ωB97M-V//r2SCAN+rVV10 run on amorphous Al2O3 with 7.2×10¹⁴ OH/cm², bis(ethylcyclopentadienyl)ruthenium adsorbed on a full inhibitor layer of (dimethylamino)trimethylsilane (bound by SiMe3(NMe2) + H* → SiC3H9* + C2H7N; 2.7 per nm²), 1.11 nm² cell (remark: not checked against measurements; one patch of a glass that a learned potential made; the slab has a lower form) finished: molecular adsorption energy, E(surface + molecule) − E(surface) − E(molecule) = -0.88 eV